When Zn4Cu3Ir2 (space group No. 12) is calculated with r2SCAN, the avg. Bader charge (Ir) is -0.96 e, the avg. Bader charge (Cu) is 0.09 e and the avg. Bader charge (Zn) is 0.41 e. When AgPt2Pd4 (space group No. 166) is calculated with r2SCAN, the worst-axis ρ_0λ is 13.9 ×10⁻¹⁶ Ω m² and the transport spin polarization is 6 %. When Ca2Sb2S5 (space group P21/c) is calculated with r2SCAN+rVV10, the conduction-band effective mass is 0.35 mₑ. We ran r2SCAN+rVV10 on C4H20I8N2O4Sb2 (space group No. 14) and found that its minimum H–O interatomic distance is 0.97 Å, its minimum N–H interatomic distance is 1.04 Å, its minimum H–C interatomic distance is 1.09 Å, its minimum H–I interatomic distance is 2.62 Å and its minimum Sb–I interatomic distance is 2.85 Å. When RhAgLiF5 (space group No. 15) is calculated with r2SCAN, the mean Bader basin volume V_Bader of Li is 3.0 Å³, the mean Bader basin volume V_Bader of Ag is 19.7 Å³, the mean Bader basin volume V_Bader of Rh is 11.9 Å³ and the mean Bader basin volume V_Bader of F is 13.8 Å³. We ran r2SCAN on FrCuCoS2 (space group I-4m2) and found that its m_e* in the ab plane is 1.1 mₑ and its m_e* along c is 1.1 mₑ. When Mg4ZnIn7 (space group P-3m1) is calculated with r2SCAN, the plasma frequency ω_p is 7.16 eV, the rms band velocity at the Fermi level is 11.5 ×10⁵ m/s, the product of resistivity and mean free path is 11.9 ×10⁻¹⁶ Ω m², the lowest free-carrier plasma energy is 5.06 eV, the maximum plasma frequency is 8.01 eV and the electrical resistivity times electron mean free path (ρ·λ) for transport along the best axis is 9.92 ×10⁻¹⁶ Ω m². When Mn3ZnGa2 (space group P4/mmm) is calculated with r2SCAN, the CIELAB lightness L* is 76, the CIELAB a* (+ red, − green) is 0.00, the yellowness (b*) is 1 and the CIELAB chroma C* is 1.